Calculated properties

formula & symmetry & functional & result \\
\hline
C16H14O10 & P-1 & r2SCAN+rVV10 & elastic stiffness C44 7.8 GPa; elastic stiffness C55 11.0 GPa; elastic stiffness C66 16.3 GPa; elastic stiffness C14 4.1 GPa; elastic stiffness C15 -1.2 GPa; elastic stiffness C16 -12.7 GPa \\
Sr3Au2In4 & C2/m & r2SCAN & elastic stiffness C46 -3.3 GPa \\
SrMn3Al9 & C2/m & r2SCAN & elastic stiffness C46 -7.7 GPa \\
C10H16Cl2N4 & C2/c & r2SCAN+rVV10 & elastic stiffness C44 4.3 GPa; elastic stiffness C55 7.2 GPa; elastic stiffness C66 7.8 GPa; elastic stiffness C15 2.8 GPa; elastic stiffness C25 -1.0 GPa; elastic stiffness C35 9.7 GPa \\
BaSrYSbO6 & F-43m & r2SCAN & elastic stiffness C11 286 GPa; elastic stiffness C12 69.3 GPa; elastic stiffness C44 51.1 GPa \\
LaY2ScBi4 & P2/m & r2SCAN+rVV10 & elastic stiffness C44 48.5 GPa; elastic stiffness C55 48.4 GPa; elastic stiffness C66 35.0 GPa; elastic stiffness C15 -18.1 GPa; elastic stiffness C25 18.5 GPa; elastic stiffness C35 0.1 GPa \\
CuMgO2 & P2_1/m & r2SCAN & elastic stiffness C46 -20.8 GPa \\
Bi4GeTe6S & P-3m1 & r2SCAN+rVV10 & elastic stiffness C11 79.0 GPa; elastic stiffness C12 19.5 GPa; elastic stiffness C13 19.3 GPa; elastic stiffness C33 36.2 GPa; elastic stiffness C44 19.7 GPa; elastic stiffness C14 9.9 GPa \\
Y3ScSb2 & Immm & r2SCAN+rVV10 & elastic stiffness C11 102 GPa; elastic stiffness C12 46.6 GPa; elastic stiffness C13 36.3 GPa; elastic stiffness C22 98.1 GPa; elastic stiffness C23 48.7 GPa; elastic stiffness C33 141 GPa \\
LaScZn10 & Pmmm & r2SCAN & elastic stiffness C44 30.5 GPa; elastic stiffness C55 56.3 GPa; elastic stiffness C66 64.3 GPa \\
Er3Ni6Ga2 & Im-3m & r2SCAN & elastic stiffness C11 176 GPa; elastic stiffness C12 86.2 GPa; elastic stiffness C44 75.3 GPa \\
Sc2PdPt3Si4 & P-4m2 & r2SCAN & elastic stiffness C11 203 GPa; elastic stiffness C12 118 GPa; elastic stiffness C13 169 GPa; elastic stiffness C33 220 GPa; elastic stiffness C44 51.8 GPa; elastic stiffness C66 25.7 GPa \\
La2P4O13 & C2/c & r2SCAN & elastic stiffness C46 -5.6 GPa \\
monoclinic NiCo2Se4 & C2/m & r2SCAN & elastic stiffness C44 62.5 GPa; elastic stiffness C55 47.0 GPa; elastic stiffness C66 37.7 GPa; elastic stiffness C15 -16.5 GPa; elastic stiffness C25 6.9 GPa; elastic stiffness C35 -8.1 GPa \\
Fe6NiPt & Cmmm & r2SCAN & elastic stiffness C44 66.8 GPa; elastic stiffness C55 109 GPa; elastic stiffness C66 111 GPa \\
La2Ru2Zn2C & C2/m & r2SCAN & elastic stiffness C44 57.6 GPa; elastic stiffness C55 28.3 GPa; elastic stiffness C66 29.8 GPa; elastic stiffness C15 13.7 GPa; elastic stiffness C25 6.1 GPa; elastic stiffness C35 -11.6 GPa \\
Cr3RhP4 & Pm & r2SCAN & elastic stiffness C11 239 GPa; elastic stiffness C12 41.0 GPa; elastic stiffness C13 73.9 GPa; elastic stiffness C22 168 GPa; elastic stiffness C23 71.4 GPa; elastic stiffness C33 245 GPa \\
ZrPdAuAl & P6_3mc & r2SCAN & elastic stiffness C11 244 GPa; elastic stiffness C12 125 GPa; elastic stiffness C13 96.1 GPa; elastic stiffness C33 282 GPa; elastic stiffness C44 56.2 GPa \\
SrSb3 & C2/m & r2SCAN+rVV10 & elastic stiffness C46 0.7 GPa \\
VW3(PO4)6 & P1 & r2SCAN+U & elastic stiffness C11 124 GPa; elastic stiffness C12 21.2 GPa; elastic stiffness C13 51.4 GPa; elastic stiffness C22 109 GPa; elastic stiffness C23 46.5 GPa; elastic stiffness C33 76.5 GPa \\
BaAgInGa2 & Imm2 & r2SCAN & elastic stiffness C44 32.4 GPa; elastic stiffness C55 35.1 GPa; elastic stiffness C66 25.4 GPa \\
MgTa2O6 & Pmn21 & r2SCAN & elastic stiffness C11 408 GPa; elastic stiffness C12 51.5 GPa; elastic stiffness C13 54.7 GPa; elastic stiffness C22 286 GPa; elastic stiffness C23 95.9 GPa; elastic stiffness C33 223 GPa \\
BiP & C2/m & r2SCAN+rVV10 & elastic stiffness C46 0.9 GPa \\
HfNb5C6 & C2/m & r2SCAN & elastic stiffness C46 35.8 GPa \\
Y2Fe3 & Cmce & r2SCAN & elastic stiffness C44 36.3 GPa; elastic stiffness C55 49.3 GPa; elastic stiffness C66 24.5 GPa \\
Y2NiPd & P2_1/m & r2SCAN & elastic stiffness C11 117 GPa; elastic stiffness C12 85.9 GPa; elastic stiffness C13 55.9 GPa; elastic stiffness C22 116 GPa; elastic stiffness C23 79.9 GPa; elastic stiffness C33 102 GPa \\
Y2FeSi2 & C2/m & r2SCAN & elastic stiffness C44 74.1 GPa; elastic stiffness C55 58.5 GPa; elastic stiffness C66 80.3 GPa; elastic stiffness C15 -12.0 GPa; elastic stiffness C25 0.9 GPa; elastic stiffness C35 -0.2 GPa \\
ScZr2In3 & Cmmm & r2SCAN & elastic stiffness C44 76.3 GPa; elastic stiffness C55 77.0 GPa; elastic stiffness C66 45.8 GPa \\
MgZrAu2Ga2 & P-6m2 & r2SCAN & elastic stiffness C11 213 GPa; elastic stiffness C12 93.5 GPa; elastic stiffness C13 58.7 GPa; elastic stiffness C33 137 GPa; elastic stiffness C44 22.7 GPa \\
Y4Ni3Pt & Pmm2 & r2SCAN & elastic stiffness C11 107 GPa; elastic stiffness C12 84.2 GPa; elastic stiffness C13 58.0 GPa; elastic stiffness C22 111 GPa; elastic stiffness C23 87.9 GPa; elastic stiffness C33 109 GPa \\
perovskite YGaO3 & - & r2SCAN & elastic stiffness C44 99.3 GPa; elastic stiffness C55 82.5 GPa; elastic stiffness C66 131 GPa \\
Ti5Pd4P4 & I4/m & r2SCAN & elastic stiffness C11 277 GPa; elastic stiffness C12 90.4 GPa; elastic stiffness C13 150 GPa; elastic stiffness C33 256 GPa; elastic stiffness C44 100 GPa; elastic stiffness C66 60.0 GPa \\